Simulation summary

| Compound | Space group | Functional | Electronic DOS in a window of about ±0.4 eV centered on the Fermi energy [states/eV per atom] | Maximum zone-centre phonon frequency ω_max of the modelled cell [1/cm] |
|---|---|---|---|---|
| Cu2Zr3Ti | P4mm | PBEsol | 0.785 | 257.3 |